Calculated properties

CsMo3S3 (space group P6_3/m), (0001) facet, thickness t = 8.8 Å
functional: r²SCAN+rVV10
E_surf: 1.11 J/m²

NiAgIn2 (space group Imm2)
functional: DFT (r2SCAN)
E_f: -0.06 eV/atom

Ag8In3 (space group C2/m)
functional: PET-MAD-S 1.6 (machine-learned potential)
E_f: -0.04 eV/atom

Ag2V3S6Se (space group P-62m), (10-10) facet, thickness t = 14.1 Å
functional: MS-PBEl
vacuum work function: 4.64 eV